DFT results

formula & symmetry & system & theory & remark & result \\
\hline
Ru2Al3 & I4/mmm, #139 & Al vacancy, Wyckoff multiplicity 4, site symmetry 4mm & r2SCAN meta-GGA & - & relaxation volume V_rel calculated with a supercell of 125 lattice sites -6.2 Å^3 \\
(101) face of alpha-cristobalite SiO2 carrying 4.9 hydroxyls per square nanometre as single silanols & - & C atom (in C13H17HfO4; bonded to H, 2 C and Hf; C-C 1.41 to 1.42 Å, C-Hf 2.53 Å; one of 4 alike) of the adsorbed product of the step O-Hf(MeCp)2(OMe)* + O3 → O-Hf(MeCp)(OMe)(MeCpO3)* (earlier: Hf(MeCp)2Me(OMe) binds at O-H and loses Me as CH4), θ = 0.61 nm⁻² & HSE06 ΔSCF on r2SCAN+rVV10 geometries & not checked against measurements; the product may have lower forms & core-level C 1s binding-energy shift (relative to C bonded to H, 2 C and Hf in gaseous Hf(MeCp)2Me(OMe), 1.42, 1.42 and 2.50 Å from its heavy neighbours) 0.57 eV \\
dissociation of adsorbed Al(C2H5)I into adsorbed Al(C2H5) and an adsorbed I atom on Al-terminated γ-TiAl(110) & - & - & RPBE//rev-vdW-DF2 & this method puts whole depositions too far uphill & reaction energy at infinite separation of the adsorbed species -0.03 eV \\
Ir (iridium) & Fm-3m, #225 & S_i diffusion & r2SCAN + harmonic transition-state theory & not checked against measurements; the small cell strains the interstitial, raising its energy; the small cell strains the saddle, raising its energy; most of the impurity would be trapped at vacancies, so a measured diffusivity would be lower & log10 of the diffusion coefficient in m²/s at 100 °C -31.6; log10 of the diffusion coefficient in m²/s at 400 °C -20.3; log10 of the diffusion coefficient in m²/s at 800 °C -15.0; diffusion E_a (local Arrhenius slope, 400 °C) 1.88 eV; log₁₀ of the diffusivity prefactor in m²/s at 400 °C -6.2 \\
gaseous SiOBr⁻ & - & singlet, anion of: bromooxosilicon & ωB97X-D3(BJ) & - & Hirshfeld partial charge on silicon 0.02 e; Hirshfeld partial charge on oxygen -0.56 e; Hirshfeld partial charge on bromine -0.46 e \\
gas-phase silylation reaction ZrCl4 + SiH2Cl2 → Zr(SiHCl2)Cl3 + HCl & - & - & ωB97M-V//ωB97X-D3(BJ) & not checked against measurements & Δ_rH(298 K) 188.4 kJ/mol; Δ_rG(100 °C, 1 bar) 188.4 kJ/mol; Δ_rG(200 °C, 1 bar) 189.0 kJ/mol; Δ_rG(300 °C, 1 bar) 189.5 kJ/mol; Δ_rG(400 °C, 1 bar) 189.9 kJ/mol \\
single molybdenum adatom on W(110) whose surface layer is a quarter Ni & - & - & transition-state theory on r2SCAN+rVV10 & not checked against measurements; the added element's arrangement is assumed & site-to-site jump frequency per path along the easiest direction at 25 °C 9e-10 s⁻¹; site-to-site jump frequency per path along the easiest direction at 100 °C 2e-05 s⁻¹; site-to-site jump frequency per path along the easiest direction at 250 °C 1.7 s⁻¹; site-to-site jump frequency per path along the easiest direction at 400 °C 940 s⁻¹ \\
AlN(0001) with 3/4 ML of F (1 ML = one per top-layer Al atom) & - & surface Al atom (bonded to 3 N and F; 1.9 Å below the adsorbate-free surface's top heavy atom; one of 2 alike) beside reacted SiCl4 (split into Cl3Si (on F) and Cl (on Al)), θ = 1.00 nm⁻² & r2SCAN ΔSCF on r2SCAN+rVV10 geometries & its lab check passed, but had no case like this; the slab has an unscreened polarization field; the slab's own field lowers the top's lines by roughly 0.55 eV against the substrate's; its calibration, in a metal, may not carry over; other products may be lower & binding energy E_b of the aluminum 2p3/2 level with respect to the vacuum level of the surface without adsorbates (calibrated to one measured line) 80.81 eV \\
Si (silicon) & - & vacancy–O complex (V_Si–O_i), overall spin moment 0 μB when the defect charge is 0, 1 μB when it is -1 & HISS + one-dimensional multiphonon theory with HSE06 coupling & a lower electronic state was found; such values missed their lab check badly, and real capture can be far faster & direct multiphonon electron capture cross-section at 300 K, charge state 0 2.8e-15 cm² \\
amorphous ZrSiO4 & - & reaction Si-O + H2O → Si-OH + H-O of one molecule with one Si-O bond, at one 1.67 Å bond picked for a low transition state, with the attacked Si bonded to 4 O, and the leaving O to 1 Si and 2 Zr at angles of 98° and 105° to the bond & r2SCAN+rVV10 & this method missed its lab check on reaction energies; a learned potential made the glass; the search is unsure in glasses with a metal & Gibbs free energy of reaction at 25 °C with each gas at 1 bar -0.06 eV; Gibbs free energy of reaction at 400 °C with each gas at 1 bar 0.56 eV; Gibbs free energy of reaction at 900 °C with each gas at 1 bar 1.35 eV \\
isolated P⁰–S⁰ atom pair & - & lowest-lying state found, taken as positive with the positive pole at S & scalar-relativistic r2SCAN & - & dipole at 0.125 Å internuclear separation -0.41 D; dipole at 0.15 Å internuclear separation -0.60 D; dipole at 0.2 Å internuclear separation -0.36 D; dipole at 0.25 Å internuclear separation 0.49 D; dipole at 0.3 Å internuclear separation 0.27 D; dipole at 0.35 Å internuclear separation 0.20 D \\
amorphous In-Ga-Zn oxide (In:Ga:Zn = 1:3:6) & - & In atom (neighbours O at 2.06, 2.14, 2.16, 2.18 and 2.25 Å; nearest metal Zn at 3.04 Å; 5.19 Å from the defect) at an O vacancy holding one H (charge 0; as H on metal; the missing O was bonded to 1 Ga and 3 Zn; nearest metals Zn at 1.6 Å, Zn at 1.7 Å, Zn at 1.8 Å, Zn at 3.5 Å and Zn at 3.5 Å) & HSE06 on r2SCAN geometries & a learned potential made the glass; this form is never the stable one in HSE06 & s-projected atomic spin population (PAW sphere) 0.001 electrons; l = 1 projected spin population in the atom's PAW augmentation sphere 0.001 electrons; d contribution to the atomic spin moment inside the PAW sphere 0.001 electrons \\
free-standing GeO2(001) thin film (rutile, P42/mnm, 13 cation layers) & - & pristine surface & r2SCAN+rVV10 & the same calculation in HSE06 missed its lab check; the k-mesh can miss a band edge & ionization energy from the bulk VBM averaged over both surfaces 7.12 eV \\
Y-doped wurtzite Al0.67Sc0.33N with Y on 8.33% of cation sites & - & (0001) thin film, +3% epitaxial strain, one Al28Sc16Y4N48 SQS supercell, lowest unconstrained path found for ferroelectric switching of 48 f.u. & r2SCAN+rVV10 & - & V/N_cation at the transition state 24.00 Å^3; saddle-point c/a ratio 1.378; calculated energy band gap (at the transition state) 2.23 eV \\
C substitutional at the Se site of freestanding single-layer 1T-HfSe2 & - & - & HSE06 hybrid DFT & depends on the cell's size; one charge is never the lowest in HSE06 (negative U); such values missed their lab check & transition level ε(0/-) measured from the VBM 0.61 eV; transition level ε(0/-) measured down from the CBM 0.75 eV; absolute (0/-1) transition level (vacuum level = 0) -5.53 eV \\
the gas-phase dissociative electron attachment e⁻ + BiS → Bi⁻ + S & - & - & r2SCAN-D4//ωB97X-D3(BJ) & not checked against measurements & 0 K thermochemical limit for the reaction 2.27 eV \\
CNC(CH2)NC* → CH2CNC* + CN* on Ru(0001) with 3.9 CN/nm² preadsorbed & - & periodic surface cell of 1.02 square nanometres & harmonic transition-state theory on rev-vdW-DF2 & this method missed its lab check on clean surfaces' barriers; the layer rearranges into a higher form than its reference, and a lower one may exist & lg(k_fwd/s⁻¹) at 200 °C 2.2; lg(k_fwd/s⁻¹) at 300 °C 4.3; lg(k_fwd/s⁻¹) at 400 °C 5.7; log10 of the reverse reaction rate per site in s⁻¹ at unit coverages and 300 °C 8.0 \\
the reaction RhF6* + SiH3* → RhF5* + SiH3F* on Si-terminated MnP-type RhSi(011) (axes b < a < c) & - & - & rev-vdW-DF2 & this method missed its lab check; only an estimate, as no saddle converged & barrier height from the separately adsorbed reactants 0.73 eV \\
the gas-phase dissociative ionization e⁻ + Ta(NEt2)3 → Ta(NEt2)2⁺ (rearranged) + NEt2 + 2 e⁻ & - & - & r2SCAN-D4//ωB97X-D3(BJ) & not checked against measurements; a ground state's spin is unsure & 0 K thermochemical limit for the reaction 8.81 eV \\
scission of SiH2Cl2* into SiH2Cl* and Cl* on the (011) face of IrSi terminated by Si (axes b < a < c) & - & - & harmonic transition-state theory on RPBE//rev-vdW-DF2 & no saddle was found on the path; further bonds break past the saddle & log10 of the reverse reaction rate per site in s⁻¹ at unit coverages and 300 °C 0.3; log10 of the reactive uptake coefficient per gas-surface collision at T = 300 °C -5.3 \\
gaseous Mo(MeCp)(CO)⁻ & - & triplet, anion of: carbonyl(methylcyclopentadienyl)molybdenum & r2SCAN-D4//ωB97X-D3(BJ) & a ground state's spin is unsure & ΔE_el(triplet → quintet) 0.01 eV \\
OsAl & Pm-3m & B migration by the interstitial mechanism & r2SCAN+rVV10 on rescaled r2SCAN geometries & not checked against measurements & classical energy barrier to three-dimensional migration (no ZPE) 1.83 eV; activation energy for three-dimensional migration including r2SCAN zero-point energy 1.79 eV \\
isolated Fe⁰–Sn⁰ atom pair & - & state: lowest found, energy reference: free atoms & scalar-relativistic PBE0 & not checked against measurements & interaction energy ΔE_int at 0.3 Å 8228.1 eV; interaction energy ΔE_int at 0.35 Å 5548.4 eV; interaction energy ΔE_int at 0.4 Å 3873.1 eV; interaction energy ΔE_int at 0.45 Å 2797.7 eV; interaction energy ΔE_int at 0.5 Å 2038.0 eV; interaction energy ΔE_int at 0.6 Å 1081.5 eV \\
O-site vacancy in amorphous quaternary In–Ga–Zn–O, In:Ga:Zn = 2:1:1 & - & 171-atom supercell, sample 3 & r2SCAN + transition-state theory & a learned potential made the glass; not checked against measurements & log10 of the defect diffusion coefficient in cm²/s at 100 °C, with the Fermi level at the CBM and trapping at charge 0 -18.1; log10 of the defect diffusion coefficient in cm²/s at 200 °C, with the Fermi level at the CBM and trapping at charge 0 -14.3; log10 of the defect diffusion coefficient in cm²/s at 300 °C, with the Fermi level at the CBM and trapping at charge 0 -11.8; log10 of the defect diffusion coefficient in cm²/s at 400 °C, with the Fermi level at the CBM and trapping at charge 0 -10.0 \\